Calculated properties

Formula  Case  Theory  Remark  Dissociation energy D_0 [eV]
the gas-phase dissociation FeCl(CO)3⁺ → Fe(CO)3⁺ + Cl  -  ωB97M-V//ωB97X-D3(BJ)  not checked against measurements; far from the other functionals  2.87
gas-phase dissociation MoCl(OEt)⁺ → MoCl + OEt⁺ (rearranged)  -  ωB97M-V//ωB97X-D3(BJ)  not checked against measurements  2.45
gas-phase dissociation GeCl3(Me-amd)⁺ → GeCl2(Me-amd)⁺ + Cl  Me-amd: N,N'-dimethylacetamidinato  ωB97M-V//ωB97X-D3(BJ)  not checked against measurements  1.25
gas-phase reaction AsHI⁻ → AsH + I⁻  -  ωB97M-V//ωB97X-D3(BJ)  not checked against measurements  0.78
gas-phase unimolecular decomposition of the CoF2Cl cation to CoFCl + F⁺  -  ωB97M-V//ωB97X-D3(BJ)  not checked against measurements; a ground state's spin is unsure  8.39
gas-phase dissociation HfCl3(OSiMe3)⁻ → HfCl2(OSiMe3)⁻ + Cl  -  ωB97M-V//ωB97X-D3(BJ)  not checked against measurements  4.98
gas-phase reaction SiHClBrI⁻ → SiHClI + Br⁻  -  ωB97M-V//ωB97X-D3(BJ)  not checked against measurements  1.69
gas-phase dissociation Ga(NEtMe)3⁺ → Ga(NEtMe)2⁺ + NEtMe  -  ωB97M-V//ωB97X-D3(BJ)  not checked against measurements  1.81
gas-phase dissociation ZnEtI⁺ → ZnI⁺ + C2H5  -  ωB97M-V//ωB97X-D3(BJ)  not checked against measurements  1.98
gas-phase dissociation Mo(EtCp)2H2⁻ → Mo(EtCp)H2 + EtCp⁻  -  ωB97M-V//ωB97X-D3(BJ)  not checked against measurements; the ion is at best metastable  2.74
the gas-phase dissociation Ga(O)H⁻ → GaO⁻ + H  -  ωB97M-V//ωB97X-D3(BJ)  not checked against measurements  1.16
the gas-phase dissociation HfF2(NMe2)2⁻ → HfF2(NMe2) + NMe2⁻  -  ωB97M-V//ωB97X-D3(BJ)  not checked against measurements; the ion is at best metastable; a dipole-bound anion wouldn't show in this basis  3.40
gas-phase dissociation CuCp(CNMe)⁺ → Cu(CNMe) + Cp⁺  CNMe: methyl isocyanide  ωB97M-V//ωB97X-D3(BJ)  not checked against measurements  5.13
gas-phase dissociation BH(NEtMe)⁺ → BH⁺ + NEtMe  -  ωB97M-V//ωB97X-D3(BJ)  not checked against measurements  8.20
gas-phase dissociation MgH(vinyl)⁻ → Mg(vinyl)⁻ + H  -  ωB97M-V//ωB97X-D3(BJ)  not checked against measurements  2.13
the gas-phase dissociation FeH2(CO)2⁻ → FeH2(CO)⁻ + CO  -  ωB97M-V//ωB97X-D3(BJ)  not checked against measurements; unsure, as CCSD(T) disagrees; spin-contaminated  0.99
gas-phase unimolecular decomposition of the GeOF cation to GeF + O⁺  -  ωB97M-V//ωB97X-D3(BJ)  not checked against measurements  7.37
gas-phase dissociation HfCl4(PMe3)⁻ → HfCl3(PMe3)⁻ + Cl  -  ωB97M-V//ωB97X-D3(BJ)  not checked against measurements; a ground state's spin is unsure  5.28
gas-phase dissociation Ir(acac)3⁻ → Ir(acac)2 + acac⁻  acac: acetylacetonato  ωB97M-V//ωB97X-D3(BJ)  not checked against measurements; the ion is at best metastable  0.54
gas-phase dissociation RuCp(SiH3)(CO)2⁺ → RuCp(CO)2 + SiH3⁺  -  ωB97M-V//ωB97X-D3(BJ)  not checked against measurements  3.35
gas-phase dissociation Si(iPr)Cl3⁻ → Si(iPr)Cl2⁻ + Cl  -  ωB97M-V//ωB97X-D3(BJ)  not checked against measurements  2.79
gas-phase dissociation CuCp2⁺ (rearranged) → CuCp + Cp⁺  -  ωB97M-V//ωB97X-D3(BJ)  not checked against measurements  4.07
gas-phase reaction IrCl3(OH)⁻ → IrCl2(OH)⁻ + Cl  -  ωB97M-V//ωB97X-D3(BJ)  not checked against measurements  3.65
gas-phase dissociation AsH2(SiMe3)⁺ → AsH(SiMe3) + H⁺  -  ωB97M-V//ωB97X-D3(BJ)  not checked against measurements  8.43